DFT results

[r2SCAN meta-GGA] Ca6MoO8 [Fm-3m], (100) surface: surface energy σ = 0.8 J m⁻²
[r2SCAN+rVV10] Mg2Cd3Se5 [I-4m2], (100) surface: surface energy σ = 0.5 J m⁻²